DFT results

With r²SCAN on r²SCAN+rVV10 geometries, we obtain for a surface Ta atom (bonded to 10 Ta, and to 2 O of the adsorbate; 0.1 Å above the adsorbate-free surface's top heavy atom; one of 2 alike) beside reacted O3 (split into 3 × O (on Ta)) on bare Ta(110) (coverage 0.81 per nm²) (remark: other products may be lower) a ground-state Bader charge of Ta of 0.73 e and a Bader atomic charge q(Ta) in the core-hole final state, hole charge counted of 0.04 e. Calculations on a GaSe multilayer of 4 layers with stacking sequence AbbA, BccB, CbbC, BccB (stacking notation starts at the bottom, capitals mark anions) with DFT (LDA) (remark: not checked against measurements) yield a VBM relative to the vacuum level above of -5.355 eV and a CB edge position vs. top vacuum level of -4.143 eV. Calculations on a parallel bilayer of CdI2-type ZnBr2 on SnS2 sliding from AbC AbC to AbC BcA stacking (anion positions in capital letters, lowest plane first, strained to remove the lattice mismatch) with rev-vdW-DF2 (remark: not checked against measurements; sensitive to the choice of valence shells) yield an E_bind in the AbC AbC stacking of 15.00 meV/Å^2, a sliding barrier out of AbC AbC stacking of 16.32 meV per unit cell, an area-normalised sliding barrier from the AbC AbC stacking of 1.375 meV/Å^2, a ΔE_slide out of AbC BcA stacking of 9.81 meV per unit cell and an interlayer shear strength τs out of AbC AbC stacking of 296 MPa. With PBEsol on HSE06 geometries, we obtain for interstitial H (charge +1; 1.7 Å into the amorphous SiO2 from the interface; nearest its centre are H at 0.0 Å, O at 1.0 Å and Si at 2.3 Å) in a stack of amorphous Hf0.5Zr0.5O2 on amorphous SiO2 (remark: atoms' shifts narrowly missed their lab check; one small model of the interface) an initial-state shift in the 1s binding energy of one oxygen atom caused by the defect centered 1.0 Å away of 2.40 eV, an initial-state shift in the 2p binding energy of one silicon atom caused by the defect centered 2.3 Å away of 0.90 eV, an initial-state shift in the 1s binding energy of one oxygen atom caused by the defect centered 2.3 Å away of 0.62 eV, an initial-state shift in the 1s binding energy of one oxygen atom caused by the defect centered 2.4 Å away of 0.54 eV, an initial-state shift in the 1s binding energy of one oxygen atom caused by the defect centered 2.7 Å away of 0.65 eV and an initial-state shift in the 1s binding energy of one oxygen atom caused by the defect centered 2.8 Å away of 0.36 eV.